When Ca2GeO4 (Ama2) is calculated with HSE, the calculated band-gap energy is 5.28 eV.
We ran HSE on Sn2PbSSeTe (I4mm) and found that its calculated band-gap energy is 0.31 eV.
When Sb2AsP9 (P1) is calculated with MS0, the calculated band-gap energy is 0.00 eV.
We ran N12-SX on Cd2SSe (I4_1/amd) (at 2 GPa) and found that its calculated band-gap energy is 0.49 eV.
When wurtzite ZnS (under biaxial strain of +2% in the (10-10) plane) is calculated with M06-2X, the calculated band-gap energy is 5.88 eV. As measured, unstrained ZnS (2H, P63mc) has a band gap of 3.91 eV (2 K, gap at Gamma).
When NaAlSe2 (C2) is calculated with HSE, the calculated band-gap energy is 3.67 eV.
When B3As2Sb (I-4m2) (under biaxial strain of +2% in the (001) plane, other dimensions fixed) is calculated with GGA-PBEsol, the calculated band-gap energy is 0.68 eV.
When Hf2NbTiN4 (Pmm2) is calculated with HSE, the calculated band-gap energy is 0.00 eV.
We ran HSE on Ba2IrCu (R3m) and found that its calculated band-gap energy is 0.00 eV.
We ran r2SCANh on AgInTe2 (I-42d) and found that its calculated band-gap energy is 1.08 eV. In experiments on AgInTe2 (I-42d), the band gap is 0.96 eV (chalcopyrite).
When Hf2N2O (I4/mmm) is calculated with HSE (remark: doubtful: the pseudopotential, basis or grid may have caused an error), the calculated band-gap energy is 2.54 eV.
We ran HSE on TiSn2C3 (P6_3mc) and found that its calculated band-gap energy is 1.73 eV.
We ran HSE on In4GaAlP6 (P3m1) and found that its calculated band-gap energy is 1.52 eV.
When Mg2HfZr3In6 (I4mm) (at 3 GPa) is calculated with HSE, the calculated band-gap energy is 0.00 eV.
When TiAu3In2 (P4/mmm) is calculated with HSE, the calculated band-gap energy is 0.00 eV.
When IrNi5 (Cmmm) (under biaxial strain of -0.75% in the (010) plane) is calculated with BEEF-vdW, the calculated band-gap energy is 0.00 eV.
When CsAu2PSe4 (I222) (at 1.5 GPa) is calculated with HSE, the calculated band-gap energy is 2.07 eV.
When zinc-blende GaN (F-43m) (+2% biaxial strain in the (110) plane) is calculated with RS-DDH, the calculated band-gap energy is 2.67 eV. As measured, unstrained GaN (zincblende, F-43m) has a band gap of 3.3 eV (0 K).
We ran CAM-B3LYP on MgTe (R-3m) (-2% [11-20] uniaxial strain) and found that its calculated band-gap energy is 5.44 eV. As measured, unstrained MgTe (phase not stated) has a band gap of 3.49 eV.
We ran HISS+SOC on Mg3Y2Sc (P4/mmm) and found that its calculated band-gap energy is 0.00 eV.
When W2SiGe (Cmmm) is calculated with HSE12, the calculated band-gap energy is 0.00 eV.
When SnGe7Si4 (P1) (under biaxial strain of -0.8% in the (001) plane) is calculated with r²SCAN, the calculated band-gap energy is 0.56 eV.
We ran r²SCAN on GaAl2P2Sb (Imm2) and found that its calculated band-gap energy is 1.07 eV.
When CoPd5 (P-62m) (+2.25% biaxial strain in the (10-10) plane) is calculated with LDA, the calculated band-gap energy is 0.00 eV.